Simulation summary

Calculations on ZrTi2Se6 (R-3) (+4.5% biaxial strain in the (0001) plane) with GFN1-xTB (tight binding) (remark: doubtful: it relaxed to a cell whose proportions differ from the given one's by over 8%) yield a softest optical mode frequency at q = 0 (negative if unstable) of 68.79 1/cm.

With r²SCAN, we obtain for Br2 Cd3 Cl1 Sb1 (Pm) an electron band mass of 0.19 m_e.

With SG4, we obtain for strontium lead fluoride (SrPbF₆) (R3̄) (on the lattice of SrSnF6) (remark: without LO-TO splitting) a maximum zone-center phonon frequency (no LO-TO splitting) of 536 1/cm.

With rigid-ion Morse (force field), we obtain for SrMg2Ti2O7 (Imm2) (remark: doubtful) an arithmetic mean of the Voigt and Reuss shear moduli of 77.38 GPa, a Young's modulus E in the Hill approximation of 200.8 GPa, a Poisson's ratio (Hill) of 0.298, an aggregate compressional wave velocity VP of 7.950 km s⁻¹, a shear sound speed (polycrystalline) of 4.267 km s⁻¹ and a θD from the mean sound velocity of 634.0 K.

Calculations on Al1 B1 N2 (Pm) (+3.6% biaxial strain in the (100) plane) with r2SCAN+rVV10 yield a ΔE vs. the undeformed cell of 20.22 meV/atom and an average in-plane stress (σxx + σyy)/2 (tensile > 0) of 8.868 GPa.

Calculations on intermetallic Ta₃TiRh₄ (I4/mmm) with HSE12s yield an atomic volume of 15.2 Å3/atom.

Calculations on AtI3 (Cmc21) with PET-MAD-S 1.6+D3(BJ) (machine-learned potential) yield an atomic volume of 45.6 Å3/atom.

Calculations on As3 Au4 P1 Sr4 (Imm2) (-0.5% biaxial strain in the (001) plane) with MACE-MPA-0 (machine-learned potential) (remark: without LO-TO splitting) yield a maximum zone-center phonon frequency (no LO-TO splitting) of 268 1/cm.